r²SCAN+rVV10 run on hydroxylated m-HfO2(-111) with 2.3 terminal and 2.3 bridging OH groups per nm², band of the antisymmetric C-H stretch of CH3 bonded to In (4 modes per cell) at the reacting site after the step O-H* + InMe3 → O-InMe2* + CH4, 1.3 nm² cell (remark: noisy force constants; the product may have lower forms) finished: interatomic force constant along the bond axis, from the Cartesian Hessian = 30.7 eV/Å²